According to DFT (r2SCAN), a Ge dopant on a Pb site in rhombohedral Sr4HgPb2 (R-3m) (1 in 8) has a calculated widest gap near the Fermi level of 0.266 eV and a calculated gap between filled and empty levels of 0.266 eV.